First-principles data

With PBEsol on rescaled r2SCAN geometries, we obtain for S at a vacancy trap on the N sublattice of ditantalum nitride in P-31m, #162 (energetically most favorable N site) (remark: not checked against measurements; the lowest interstitial has a host atom off its site, which may take a high barrier to reach; in the undisturbed crystal it would dissolve less, bind to vacancies more strongly and perhaps move faster) a common logarithm of the vacancy content per matrix atom that puts half of the S in S–vacancy complexes at 100 °C of -34.5, a common logarithm of the vacancy content per matrix atom that puts half of the S in S–vacancy complexes at 400 °C of -19.1 and a common logarithm of the vacancy content per matrix atom that puts half of the S in S–vacancy complexes at 800 °C of -12.0.
With r2SCAN+rVV10 on rescaled r2SCAN geometries, we obtain for S trapped at a vacancy of Ni in Ni3Al in Pm-3m (remark: not checked against measurements; run without spin, though r2SCAN would give the crystal moments) a common logarithm of the vacancy content per matrix atom that puts half of the S in S–vacancy complexes at 100 °C of -39.8, a common logarithm of the vacancy content per matrix atom that puts half of the S in S–vacancy complexes at 400 °C of -23.0 and a common logarithm of the vacancy content per matrix atom that puts half of the S in S–vacancy complexes at 800 °C of -15.2.